Calculated properties

* orthorhombic Pca2_1 Hf0.5Zr0.5O2 doped with Ge on 3.12% of the cation sites, with uncompensated vacancies on 3.12% of the O sites, stress-free, one SQS (Zr16Hf15GeO62), homogeneous switching, polar layers become spacers and spacers become polar: r2SCAN+rVV10 (remark: not checked against measurements; another path to the same state is lower) polarization switching barrier 107.5 meV per formula unit
* gaseous AlH(NHtBu), name: (tert-butylamido)hydridoaluminium: binary-encounter-Bethe (BEB) theory on Hartree-Fock orbitals with an ωB97M-V threshold (remark: not checked against measurements) total cross section for ionization by electron impact at 8 eV 0.183 Å², total cross section for ionization by electron impact at 10 eV 0.670 Å², total cross section for ionization by electron impact at 12 eV 1.32 Å², total cross section for ionization by electron impact at 15 eV 2.85 Å², total cross section for ionization by electron impact at 20 eV 6.49 Å², total cross section for ionization by electron impact at 30 eV 11.6 Å²
* initially pristine α-Al2O3(0001) after substitution of 2 Cl for each of 5.1 O atoms per nm², cell area 1.37 nm²: r2SCAN+rVV10 (remark: a rebuilt layer, which a real surface needn't reach) average Bader atomic charge before the modification, for lifted surface Al bonded to 4 of the added Cl 2.60 e, average Bader charge after modification on lifted surface Al bonded to 4 added Cl 2.47 e
* monoclinic HfO2 [P21/c], Ti on Hf's site next to a vacancy of O, charge -1, spin 1/2, on the O site with 3 Hf at a mean 2.08 Å, about C1 symmetry, nucleus: O with 3 Hf at 2.10 to 2.22 Å and 1 Ti at 2.19 Å, 2.19 Å from the atom with the most spin: HSE06 hybrid DFT principal component of A(¹⁷O) with the smallest absolute value -0.04 MHz, ¹⁷O principal hyperfine coupling constant (middle by magnitude) 2.62 MHz, oxygen-17 hyperfine interaction tensor eigenvalue farthest from zero 6.73 MHz, core contribution to the ¹⁷O Fermi contact term -0.34 MHz
* gas-phase reaction Al(CH3)3 + SiH3NHSiH3 → Al(N(SiH3)2)(CH3)2 + CH4, second reactant: a molecular model of an imide bridge; surface modeled: silicon nitride: transition-state theory with Eckart tunneling on PW6B95-D3(BJ)//ωB97X-D3(BJ) (remark: not checked against measurements) common logarithm of the high-pressure limiting rate coefficient in cm³ molecule⁻¹ s⁻¹ at 100 °C -17.2, common logarithm of the high-pressure limiting rate coefficient in cm³ molecule⁻¹ s⁻¹ at 200 °C -16.8, common logarithm of the high-pressure limiting rate coefficient in cm³ molecule⁻¹ s⁻¹ at 300 °C -16.5, common logarithm of the high-pressure limiting rate coefficient in cm³ molecule⁻¹ s⁻¹ at 400 °C -16.3
* InGaZnO4 (amorphous, low density, 5.53 g/cm³), O atom (bonded to 1 In and 3 Zn; 2.73 Å from the defect) at an O vacancy holding one H (charge +1; as H on metal; the missing O was bonded to 1 In, 1 Ga and 1 Zn; nearest metals Zn at 1.9 Å, In at 2.1 Å, Ga at 2.7 Å, Zn at 3.4 Å and Zn at 3.4 Å): r2SCAN meta-GGA (remark: such values missed their lab check; a learned potential made the glass; includes a lasting rearrangement of the glass) oxygen-17 quadrupolar coupling C_Q -1.73 MHz, EFG asymmetry parameter η 0.89
* Os [P63/mmc, No. 194], isolated [2-1-10] nanowire with a diameter of 1.53 nm, made, periodic cell containing 36 atoms: RPBE on rescaled r2SCAN geometries (remark: not checked against measurements) energy ΔE above the bulk crystalline phase (T = 0 K) 0.763 eV atom⁻¹, excess energy per unit nominal surface area at 0 K 3.28 J/m^2
* amorphous oxide with a metal composition of In:Ga:Zn = 4:1:1, O atom (bonded to 4 In; 3.29 Å from the defect) at interstitial H (charge +1; as a hydroxyl; nearest metals Ga at 2.4 Å, In at 2.7 Å, In at 2.7 Å, Ga at 2.9 Å and Ga at 3.1 Å): r2SCAN meta-GGA (remark: not checked against measurements; a learned potential made the glass; without the cell's charged background, about 0.2 eV higher per unit of positive charge; with the core hole its sign may differ) O 1s binding energy shift in the initial-state approximation, relative to the O mean in the pristine film 0.16 eV, initial-state O 1s core-level shift (CLS) from the same atom's binding energy in the pristine structure -0.02 eV
* the transition state of the gas-phase abstraction TiCpCl3 + SiH3 → TiCpCl2 + SiH3Cl, doublet path: ωB97X-D3(BJ) imaginary frequency magnitude 303 cm-1, titanium–silicon interatomic distance for the additional bond joining the reactants 4.04 Å, Mayer bond index of the additional Ti–Si bond joining the two reactants 0.13, total Hirshfeld charge of the reactant 1 fragment 0.03 e, fragment spin population of reactant 1 0.26
* gas-phase reaction BFI⁻ → BI + F⁻: ωB97M-V//ωB97X-D3(BJ) (remark: not checked against measurements) dissociation energy at 0 K 4.39 eV
* gas-phase dissociative electron attachment e⁻ + TiCp(NH2) → Ti(NH2) + Cp⁻: ωB97M-V//ωB97X-D3(BJ) (remark: not checked against measurements) thermochemical onset at 0 K 2.61 eV
* orthorhombic ScPrO3: DFT-LDA static dielectric constant (at 0 K) 23.9